Calculated properties

Task: estimate the r2SCAN result for Sn4SbAs2 (I-42m, no. 121).
Answer: lattice constant a 5.841 Å, lattice constant c 12.54 Å, density 5.794 g/cm³, mean distance to the nearest neighbour 2.746 Å and shortest distance between two atoms 2.712 Å

Task: estimate the r2SCAN result for an isolated sheet of In4Se3S.
Answer: lattice constant a 3.999 Å, lattice constant b 13.84 Å and height between the outermost atoms 5.417 Å

Q: What does r2SCAN give for a Ta atom occupying a Zr lattice site (TaZr) (site 3 of 3) in ScZr5Ru4 (P4/mmm, no. 123) (site fraction 1/20)?
A: The lattice constant a is 3.261 Å, the lattice constant c is 17.30 Å, the mean distance from the doped site to its 8 nearest neighbours is 2.772 Å and the change in volume per atom is -0.518 %.

Task: estimate the r2SCAN+rVV10 result for a Nb atom occupying a W lattice site (NbW) (site 1 of 3) in W3MoS5Te3 (P3m1, no. 156) (site fraction 1/9).
Answer: lattice constant a 3.308 Å, lattice constant c 26.16 Å, mean distance from the doped site to its 6 nearest neighbours 2.593 Å and change in volume per atom 0.228 %

Q: What does r2SCAN give for chalcopyrite copper aluminium ditelluride?
A: The lattice constant a is 6.068 Å and the lattice constant c is 11.92 Å.
When it is measured, a = 5.96 Å (chalcopyrite, 300 K).

Q: What does r2SCAN give for a Ni atom occupying a Pt lattice site (NiPt) in Ra2ScPtO6 (Fm-3m, no. 225) (site fraction 1/4)?
A: The lattice constant a is 8.224 Å, the mean distance from the doped site to its 6 nearest neighbours is 1.963 Å and the change in volume per atom is -1.297 %.

Task: estimate the r2SCAN result for Ge substituting for In in InPO4 (I41/amd) (1 in 6).
Answer: lattice constant a 6.719 Å, lattice constant c 5.879 Å, mean distance from the doped site to its 8 nearest neighbours 2.280 Å and change in volume per atom 0.494 %

Q: What does r2SCAN give for Mg2CdZnTe4 (Cm, no. 8)?
A: The lattice constant a is 15.00 Å, the lattice constant b is 4.514 Å and the lattice constant c is 7.849 Å.

Task: estimate the PBEsol result for a thin (11-20)-oriented layer of vanadium(II) oxide (roughly 9 angstroms thick) (remark: doubtful).
Answer: lattice constant a 3.235 Å, lattice constant b 4.167 Å, mean distance to the nearest neighbour 2.033 Å and height between the outermost atoms 7.886 Å

Q: What does PBEsol give for cuprous tetrachloroaluminate (I-4, no. 82)?
A: The lattice constant a is 5.473 Å and the lattice constant c is 9.873 Å.

Task: estimate the r2SCAN result for a Co atom occupying a Ge lattice site (CoGe) in L12 Mn3Ge (Pm-3m, no. 221) (site fraction 1/8).
Answer: lattice constant a 3.793 Å, mean distance from the doped site to its 12 nearest neighbours 2.637 Å and change in volume per atom 0.948 %

Q: What does HSE06 give for a Pt atom occupying a Si lattice site (PtSi) in pyrite-type SiN2 (25% Pt-doped)?
A: The lattice constant a is 4.533 Å, the mean distance from the doped site to its 6 nearest neighbours is 2.013 Å and the change in volume per atom is 7.915 %.

Q: What does r2SCAN+D3(BJ) give for an As atom occupying a Te lattice site (AsTe) (site 1 of 4) in HfZr2Se2Te4 (P1, no. 1) (site fraction 1/16)?
A: The lattice constant a is 3.901 Å, the lattice constant b is 6.576 Å, the lattice constant c is 10.30 Å, the mean distance from the doped site to its 3 nearest neighbours is 2.614 Å and the change in volume per atom is -1.562 %.

Q: What does r2SCAN give for a Cu atom occupying a Ni lattice site (CuNi) in BaCaNi2Si2 (P4mm, no. 99) (site fraction 1/8)?
A: The lattice constant a is 4.009 Å, the lattice constant c is 8.689 Å, the mean distance from the doped site to its 4 nearest neighbours is 2.344 Å and the change in volume per atom is 0.037 %.

Task: estimate the r2SCAN result for a C atom occupying a S lattice site (CS) in Ag4TeO4S (P2_13, no. 198) (site fraction 1/4).
Answer: lattice constant a 8.625 Å, mean distance from the doped site to its 4 nearest neighbours 1.392 Å and change in volume per atom -3.971 %

Task: estimate the r2SCAN result for Cd2Zn2S3Se (Amm2, no. 38).
Answer: lattice constant a 3.991 Å, lattice constant b 8.035 Å and lattice constant c 11.54 Å